DFT (PBEsol) run on Mg2ZrGeO6 in Pmm2 finished: volume = 12.7 Å³ per atom